{"formula": "aqueous cleavage of the Si-O bond of Si(OH)-O at a corner of the cube Si8O12, whose other corners bear H (a cluster model of SiO2) by water (helped by H3PO4)", "case": "microsolvated by 3 extra waters, 1 mol/L etchant, associative route", "xc": "ωB97M-V/C-PCM//B3LYP-D4", "remark": "this method missed its lab check", "ΔGRC relative to isolated reactants (T = 25 °C) [kJ mol⁻¹]": 17.1, "G_rel of the intermediate (adduct, 25 °C, separated reactants as reference) [kJ mol⁻¹]": 94.1, "Gibbs free energy of TS2 (Si–O bond cleavage with H transfer) relative to the separated reactants at 25 °C [kJ mol⁻¹]": 95.5, "Gibbs free energy change from the separated reactants to the product complex at 25 °C [kJ mol⁻¹]": 27.3}